| compound | symmetry | theory | remark | alloy formation enthalpy from the Fm3̄m parent compounds ScSe and ScTe [meV per atom] |
|---|---|---|---|---|
| Sc4Te3Se | Pm-3m | PBEsol | doubtful: the cell and its end members may not have kept one structure | 45.43 |